Simulation summary

ωB97X-D3(BJ) predicts that gaseous Mg(SiMe3)2⁻ (doublet, anion of: bis(trimethylsilyl)magnesium) has a Mg-Si distance (center to ligand) of 2.646 Å and a Si-Mg-Si angle of 108 degrees.